r2SCAN gives a (110) film of InAs (about 9 Å thick, with Sb for the outermost As) an ionization energy of 4.64 eV.
rev-vdW-DF2 predicts that a sheet of Fe2VSe4 [C2/m] (1 layer) has a net magnetic moment of 0.89 μB/atom.
PBEsol predicts that the v_W (q = 0) defect (site 2 of 2) in W2MoCrN4 [Cm, No. 8] (calculated in a cell of 24 atoms) has a mean outward shift of the defect site's first shell of neighbours of 0.072 Å and a largest shift of a host atom of 0.131 Å.
PBEsol predicts that the (100) surface of RuNbO4 [Cmmm] (9.7 Å film) has a work function of 4.77 eV.
PBEsol predicts that the TaVO4(100) surface [Cmmm, No. 65] (9.8 Å thick film) has a mean distance to the nearest neighbour of 1.915 Å, a distance between the film's outermost nuclei of 8.893 Å and a shortest distance between two atoms of 1.786 Å.
PBE gives Y3TlZnAs4 [P-43m, No. 215] a calculated band gap of 0.99 eV.
r2SCAN gives the N_C defect in LiC [Immm, No. 71] (1/16 substitution) a net spin moment of the cell of 0.926 μB and a largest spin moment on one atom of 0.136 μB.
LDA gives a 2D form of PbSnO2 [P4mm, No. 99] (4L) (remark: doubtful) a work function of 2.40 eV.